Q: What does PET-MAD (a learned potential) give for a Σ9(221) boundary in copper with sulfur substituting for the host atom at the large-volume site?
A: The segregation energy per defect is -0.0848 eV and the excess volume is 0.985 Å.